GaS (gallium sulfide), 2D form, uniaxially strained in-plane by +6%, normal to a shortest lattice vector by PET-OMAD-S (machine-learned potential) -> energy difference ΔE with respect to the unstrained lattice 22.09 meV per atom, 2D uniaxial stress σ (positive in tension) 4.114 N/m
Y2GaN3 in I4/mmm by DFT-PBEsol -> Debye temperature from elastic constants 584.2 K